* HfTaNbRu3 [P4mm]: r2SCAN meta-GGA resistivity times mean free path, ρλ (along c) 8.542 10⁻¹⁶ Ω m²
* RuAgZnSn [F-43m], in the unit cell of RuRhZnSn: MACE-MPA-0 (machine-learned potential) (remark: without LO-TO splitting) top optical phonon 192 cm⁻¹
* BaCdLa2O5 [Immm]: DFT (PBEsol) (remark: without LO-TO splitting) top optical phonon 756 cm⁻¹
* ZnCd3Hg2Se4Te2 [Cm]: HSE06 hybrid DFT volume 30.1 Å³ per atom